First-principles data

The reaction HfCl4 → HfCl3* + Cl* at a full inhibitor layer of ethanol (bound by EtOH → C2H5O* + ½ H2; 6.7 per nm²) on TiN(100) (clean surface) (surface cell area 1.78 nm², p = 10 Pa) was studied in transition-state theory on optB88-vdW//r2SCAN+rVV10 (remark: not checked against measurements; from a constrained structure, not a true saddle; the top is only an upper limit; the top may be a constrained point on the way into the layer; with estimated vibrations), where its log10 of the net rate per site in s⁻¹, ignoring competing reactions (150 °C) equals -12.7 and its log10 of the net rate per site in s⁻¹, ignoring competing reactions (250 °C) equals -10.5.

Within transition-state theory on ωB97M-V//r2SCAN+rVV10, the reaction Ru(tmm)(CO)3 → RuC7H6O3* (in which the surface's O-H bond parts; Ru(tmm)(CO)3 = tricarbonyl(trimethylenemethane)ruthenium) at a full inhibitor layer of (dimethylamino)trimethylsilane (bound by SiMe3(NMe2) + H* → SiC3H9* + C2H7N; 3.1 per nm²) on OH-covered m-HfO2(-111) (terminal hydroxyls: 2.3 nm⁻², bridging hydroxyls: 2.3 nm⁻²) (surface cell area 1.31 nm², p = 10 Pa) (remark: not checked against measurements; a higher saddle may lie on the way; other bonds change too; the product can fall back, so it assumes a further step that takes 1 s; with estimated vibrations) is found to have a log10 of the net rate per site in s⁻¹, ignoring competing reactions (150 °C) of -47.2, a log10 of the net rate per site in s⁻¹, ignoring competing reactions (250 °C) of -41.1 and a log10 of the net rate per site in s⁻¹, ignoring competing reactions (350 °C) of -36.9.

The reaction N-[C6H12BO2]* + Ru(EtCp)2 → N-Ru(EtCp)* + [C6H12BO2]EtCp (Ru(EtCp)2 = bis(ethylcyclopentadienyl)ruthenium) at a full inhibitor layer of pinacolborane (bound by HBpin + H* → BC6H12O2* + H2; 1.7 per nm²), less one molecule per cell, on a-Si3N4 with 4.3 NH2/nm² and 4.3 NH/nm² (surface cell area 1.16 nm², p = 10 Pa) was studied in transition-state theory on ωB97M-V//r2SCAN+rVV10 (remark: not checked against measurements; from a constrained structure, not a true saddle; its edge-sharing tetrahedra may be unusually reactive; one patch of a glass that a learned potential made; the final products' energy is unknown; the slab has a lower form; with estimated vibrations), where its log10 of the net rate per site in s⁻¹, ignoring competing reactions (150 °C) equals -64.2, its log10 of the net rate per site in s⁻¹, ignoring competing reactions (250 °C) equals -52.0 and its log10 of the net rate per site in s⁻¹, ignoring competing reactions (350 °C) equals -43.9.

The reaction Ru(EtCp)2 → Ru(EtCp)* + EtCp* (Ru(EtCp)2 = bis(ethylcyclopentadienyl)ruthenium) at a full inhibitor layer of (dimethylamino)dimethyl(octyl)silane (bound by SiMe2(nOct)(NMe2) → SiC12H28N* + ½ H2; 1.3 per nm²) on clean Cu(111) (surface cell area 1.48 nm², p = 10 Pa) was studied in transition-state theory on r2SCAN+rVV10 (remark: not checked against measurements; a surface atom is drawn up, over an unknown barrier; from a constrained structure, not a true saddle; the final products' energy is unknown; with estimated vibrations), where its log10 of the net rate per site in s⁻¹, ignoring competing reactions (150 °C) equals -36.3, its log10 of the net rate per site in s⁻¹, ignoring competing reactions (250 °C) equals -29.5 and its log10 of the net rate per site in s⁻¹, ignoring competing reactions (350 °C) equals -24.8.

Within transition-state theory on ωB97M-V//r2SCAN+rVV10, the reaction Ir(MeCp)(chd) → Ir(MeCp)* + chd (Ir(MeCp)(chd) = (1,3-cyclohexadiene)(methylcyclopentadienyl)iridium) on amorphous SiO2 with 4.1 OH per nm² (1.45 nm² cell, gas at 10 Pa) (remark: r2SCAN+rVV10 missed its lab check on sticking probabilities; one patch of a glass that a learned potential made; the adsorbed product is no minimum; the products lie above the transition state; the slab has a lower form; with estimated vibrations) is found to have a log10 of the net rate per site in s⁻¹, ignoring competing reactions (150 °C) of -34.3, a log10 of the net rate per site in s⁻¹, ignoring competing reactions (250 °C) of -27.0, a log10 of the net rate per site in s⁻¹, ignoring competing reactions (350 °C) of -22.0 and a log10 of the net rate per site in s⁻¹, ignoring competing reactions (450 °C) of -18.4.

The reaction SiH3(NSi2H6) → SiH3* + NSi2H6* at a full inhibitor layer of butanethiol (bound by BuSH → C4H9S* + ½ H2; 6.1 per nm²), less one molecule per cell, on bare W(110) (1.48 nm² cell, gas at 10 Pa) was studied in transition-state theory on r2SCAN+rVV10 (remark: not checked against measurements; from a constrained structure, not a true saddle; other bonds change too; the inhibitors move aside, over an unknown barrier; the reference layer relaxed to a lower form; the top may be a constrained point on the way into the layer; with estimated vibrations), where its log10 of the net rate per site in s⁻¹, ignoring competing reactions (150 °C) equals -5.8, its log10 of the net rate per site in s⁻¹, ignoring competing reactions (250 °C) equals -4.7 and its log10 of the net rate per site in s⁻¹, ignoring competing reactions (350 °C) equals -3.9.

Within transition-state theory on r2SCAN+rVV10, the reaction Ru(EtCp)2 → C14H17Ru* + H* (by C-H scission, and then H2O leaves to the gas; Ru(EtCp)2 = bis(ethylcyclopentadienyl)ruthenium) at a full inhibitor layer of 3-hexyne (bound by hexyne + H* → C6H11*; 2.8 per nm²) on wurtzite-structure (B4) CoO(0001) with 5.7 bridging OH per nm², standing in for the native oxide of cobalt (surface cell area 1.40 nm², p = 10 Pa) (remark: not checked against measurements; from a constrained structure, not a true saddle; the highest top is that of the by-product's leaving; the true top may be higher; with estimated vibrations) is found to have a log10 of the net rate per site in s⁻¹, ignoring competing reactions (150 °C) of -26.2, a log10 of the net rate per site in s⁻¹, ignoring competing reactions (250 °C) of -21.4 and a log10 of the net rate per site in s⁻¹, ignoring competing reactions (350 °C) of -18.2.

The reaction [C4H9S]* + HfCp2Me2 → Me* + [C4H9S]Hf(C5H5)2Me (HfCp2Me2 = bis(cyclopentadienyl)dimethylhafnium) at a full inhibitor layer of butanethiol (bound by BuSH → C4H9S* + ½ H2; 5.7 per nm²) on clean Ru(0001) (surface cell area 1.57 nm², p = 10 Pa) was studied in transition-state theory on optB88-vdW//r2SCAN+rVV10 (remark: not checked against measurements; an inhibitor lifts off the surface, over an unknown barrier; from a constrained structure, not a true saddle; the final products' energy is unknown; with estimated vibrations), where its log10 of the net rate per site in s⁻¹, ignoring competing reactions (150 °C) equals -74.7, its log10 of the net rate per site in s⁻¹, ignoring competing reactions (250 °C) equals -61.1 and its log10 of the net rate per site in s⁻¹, ignoring competing reactions (350 °C) equals -51.8.

The reaction Ge-H* + MoCl5 → Ge-MoCl4* + HCl at a full inhibitor layer of (dimethylamino)trimethylsilane (bound by SiMe3(NMe2) + H* → SiC3H9* + C2H7N; 3.3 per nm²) on Si0.5Ge0.5(100) with Si–Ge dimers each carrying OH on the Si and H on the Ge, the OH alternating sides along the row (surface cell area 1.22 nm², p = 10 Pa) was studied in transition-state theory on HSE06-D3(BJ)//r2SCAN+rVV10 (remark: not checked against measurements; an electron may have moved between the precursor and the surface; from a constrained structure, not a true saddle; its electronic state is in doubt; one random arrangement of the alloy; the final products' energy is unknown; with estimated vibrations), where its log10 of the net rate per site in s⁻¹, ignoring competing reactions (250 °C) equals -29.9, its log10 of the net rate per site in s⁻¹, ignoring competing reactions (400 °C) equals -23.3 and its log10 of the net rate per site in s⁻¹, ignoring competing reactions (550 °C) equals -19.0.

Within transition-state theory on HSE06-D3(BJ)//r2SCAN+rVV10, the reaction Mo(NtBu)2(NMe2)2 → MoC12H30N4(H)* (in which the surface's Si-H bond parts, with what it took from the surface in brackets; Mo(NtBu)2(NMe2)2 = bis(tert-butylimido)bis(dimethylamido)molybdenum) on Si(100) (2×1) reconstructed surface with every dimer atom capped by one H (surface cell area 2.36 nm², p = 10 Pa) (remark: r2SCAN+rVV10 missed its lab check on sticking probabilities; from a constrained structure, not a true saddle; other bonds change too; the product can fall back, so it assumes a further step that takes 1 s; with estimated vibrations) is found to have a log10 of the net rate per site in s⁻¹, ignoring competing reactions (150 °C) of -8.0, a log10 of the net rate per site in s⁻¹, ignoring competing reactions (250 °C) of -9.4, a log10 of the net rate per site in s⁻¹, ignoring competing reactions (350 °C) of -10.4 and a log10 of the net rate per site in s⁻¹, ignoring competing reactions (450 °C) of -11.0.

Within transition-state theory on r2SCAN+rVV10, the reaction MoO2Cl2 → MoO2Cl* + Cl* at a full inhibitor layer of (dimethylamino)dimethyl(3,3,3-trifluoropropyl)silane (bound by SiMe2(C2H4CF3)(NMe2) → SiC7H15NF3* + ½ H2; 2.0 per nm²), less one molecule per cell, on clean Mo(110) (surface cell area 1.54 nm², p = 10 Pa) (remark: not checked against measurements; the product can fall back, so it assumes a further step that takes 1 s; with estimated vibrations) is found to have a log10 of the net rate per site in s⁻¹, ignoring competing reactions (250 °C) of -1.2, a log10 of the net rate per site in s⁻¹, ignoring competing reactions (400 °C) of -0.9 and a log10 of the net rate per site in s⁻¹, ignoring competing reactions (550 °C) of -0.7.

Within transition-state theory on HSE06-D3(BJ)//r2SCAN+rVV10, the reaction Ru(EtCp)* + H2 → RuH* + EtCpH on amorphous Al2O3 with 7.2 OH per nm² after the reaction O-H* + Ru(EtCp)(NC4H4) → O-Ru(EtCp)* + pyrrole (surface cell area 1.11 nm², p = 10 Pa) (remark: not checked against measurements; from a constrained structure, not a true saddle; one patch of a glass that a learned potential made; the precursor's own reaction is doubtful; the reference surface relaxed to a lower form; the slab has a lower form; with estimated vibrations) is found to have a log10 of the net rate per site in s⁻¹, ignoring competing reactions (150 °C) of -37.2, a log10 of the net rate per site in s⁻¹, ignoring competing reactions (250 °C) of -28.6, a log10 of the net rate per site in s⁻¹, ignoring competing reactions (350 °C) of -22.8 and a log10 of the net rate per site in s⁻¹, ignoring competing reactions (450 °C) of -18.7.

The reaction C4H9S* + H2 → BuSH + H* at a full inhibitor layer of butanethiol (bound by BuSH → C4H9S* + ½ H2; 5.4 per nm²) on clean Pt(111) (surface cell area 1.67 nm², p = 10 Pa) was studied in transition-state theory on rev-vdW-DF2//r2SCAN+rVV10 (remark: r2SCAN+rVV10 missed its lab check on layers' densities and losses; a lower path may exist; the loss may only thin the layer; the reference surface relaxed to a lower form), where its log10 of the net rate per site in s⁻¹, ignoring competing reactions (150 °C) equals -6.0, its log10 of the net rate per site in s⁻¹, ignoring competing reactions (250 °C) equals -4.3, its log10 of the net rate per site in s⁻¹, ignoring competing reactions (350 °C) equals -3.0 and its log10 of the net rate per site in s⁻¹, ignoring competing reactions (450 °C) equals -2.1.

Within transition-state theory on optB88-vdW//r2SCAN+rVV10, the reaction Hf(NMe2)4 → C8H23HfN4* + H* (by C-H scission, with the H going to the surface's N; Hf(NMe2)4 = tetrakis(dimethylamido)hafnium) on bare TaN(100), cubic phase, distorted (surface cell area 1.54 nm², p = 10 Pa) (remark: r2SCAN+rVV10 missed its lab check on sticking probabilities; a structure isn't fully relaxed; includes a rearrangement of the surface; its electronic state is in doubt; the ideal slab's distortion is peculiar to this cell; the product can fall back, so it assumes a further step that takes 1 s; with estimated vibrations) is found to have a log10 of the net rate per site in s⁻¹, ignoring competing reactions (150 °C) of -15.7, a log10 of the net rate per site in s⁻¹, ignoring competing reactions (250 °C) of -13.1, a log10 of the net rate per site in s⁻¹, ignoring competing reactions (350 °C) of -11.3 and a log10 of the net rate per site in s⁻¹, ignoring competing reactions (450 °C) of -10.1.

The reaction Ru(EtCp)2 → C14H17Ru* + H* (by C-H scission; Ru(EtCp)2 = bis(ethylcyclopentadienyl)ruthenium) at a full inhibitor layer of aniline (bound by aniline + OH* → C6H6N* + H2O; 2.7 per nm²), less one molecule per cell, on amorphous MoO3 with 4.1 OH per nm² (a model of molybdenum's native oxide) (1.46 nm² cell, gas at 10 Pa) was studied in transition-state theory on rev-vdW-DF2//r2SCAN+rVV10 (remark: not checked against measurements; a structure isn't fully relaxed; from a constrained structure, not a true saddle; its electronic state is in doubt; one patch of a glass that a learned potential made; the product can fall back, so it assumes a further step that takes 1 s; with estimated vibrations), where its log10 of the net rate per site in s⁻¹, ignoring competing reactions (150 °C) equals -13.2, its log10 of the net rate per site in s⁻¹, ignoring competing reactions (250 °C) equals -13.3 and its log10 of the net rate per site in s⁻¹, ignoring competing reactions (350 °C) equals -13.4.

Within transition-state theory on optB88-vdW//r2SCAN+rVV10, the reaction Ru(chd)(CO)2* + H2 → Ru(chd)(CO)(H2)* + CO on hydroxylated monoclinic ZrO2(-111), with 4.5 bridging OH per nm², carrying the product of Ru(chd)(CO)3 → Ru(chd)(CO)2* + CO (1.33 nm² cell, gas at 10 Pa) (remark: not checked against measurements) is found to have a log10 of the net rate per site in s⁻¹, ignoring competing reactions (150 °C) of -11.3, a log10 of the net rate per site in s⁻¹, ignoring competing reactions (250 °C) of -8.3, a log10 of the net rate per site in s⁻¹, ignoring competing reactions (350 °C) of -6.3 and a log10 of the net rate per site in s⁻¹, ignoring competing reactions (450 °C) of -4.8.

The reaction Ru(PhEt)(Et-chd) → Ru(PhEt)* + Et-chd (Ru(PhEt)(Et-chd) = (1-ethyl-1,4-cyclohexadiene)(ethylbenzene)ruthenium) on a-Si2N2O (NH2: 1.7 nm⁻², OH: 3.4 nm⁻², NH: 3.4 nm⁻²) (surface cell area 1.18 nm², p = 10 Pa) was studied in transition-state theory on optB88-vdW//r2SCAN+rVV10 (remark: r2SCAN+rVV10 missed its lab check on sticking probabilities; a lower path may exist; an upper limit; from a constrained structure, not a true saddle; its edge-sharing tetrahedra may be unusually reactive; one patch of a glass that a learned potential made; the slab has a lower form; with estimated vibrations), where its log10 of the net rate per site in s⁻¹, ignoring competing reactions (150 °C) equals -18.9, its log10 of the net rate per site in s⁻¹, ignoring competing reactions (250 °C) equals -15.7, its log10 of the net rate per site in s⁻¹, ignoring competing reactions (350 °C) equals -13.5 and its log10 of the net rate per site in s⁻¹, ignoring competing reactions (450 °C) equals -11.9.